DFT results

[ωB97M-V//ωB97X-D3(BJ)] oxidative addition MoI4(g) + HCl(g) → MoHClI4(g): κ_Eckart (singlet path, highest TS, 100 °C) = 1.3, κ_Eckart (singlet path, highest TS, 200 °C) = 1.1, κ_Eckart (singlet path, highest TS, 300 °C) = 1.1, κ_Eckart (singlet path, highest TS, 400 °C) = 1.1